Simulation summary

vanadium cobalt gallium selenide (V$_{3}$CoGaSe$_{8}$) (R3m), Ga$_{Se}^{0}$ center (next to 1 Co, 1 Ga and 2 V), 26-atom host supercell by HSE06 → total magnetization of the cell 10.3 μB, maximum spin magnetic moment on a single atom 1.655 μB
aluminum nitride (R3m), V$_{Al}^{0}$ center (site 1 of 5), 70-atom host supercell by PBEsol → total magnetization of the cell 3 μB, maximum spin magnetic moment on a single atom 0.481 μB
Sn3Ge2SiN8 (R3m), C substituting for N (site 1 of 4), 1 in 32 by MVS → total magnetization of the cell 1 μB, maximum spin magnetic moment on a single atom 0.245 μB
Ag$_{2}$C$_{2}$CaO$_{6}$ (R$\bar{3}$), Pb$_{Ag}$ center, substitution level 1/8 by HLE17 → total magnetization of the cell 1 μB, maximum spin magnetic moment on a single atom 0.199 μB
CaSnO3 (R-3), Ti substituting for Ca, 1 in 8 by r²SCAN → total magnetization of the cell 1.926 μB
barium thiosilicate (Ama2), V$_{Ba}^{0}$ center (11-fold site), 28-atom host supercell by WC (remark: doubtful: the moment doesn't fit the electron count, so bands are partly filled on this k-mesh) → total magnetization of the cell 1.01 μB, maximum spin magnetic moment on a single atom 0.477 μB
magnesium mercury zinc sulfide (Mg$_{2}$HgZn$_{5}$S$_{8}$) (P3m1), Sb$_{S}$ center (site 3 of 8), substitution level 1/24 by r²SCAN (remark: doubtful: the moment doesn't fit the electron count, so bands are partly filled on this k-mesh) → total magnetization of the cell 0.760 μB, maximum spin magnetic moment on a single atom 0.206 μB
rhombohedral bismuth ferrite, Sc$_{Fe}$ center, substitution level 1/8 by PBEsol → total magnetization of the cell 5 μB, maximum spin magnetic moment on a single atom 3.619 μB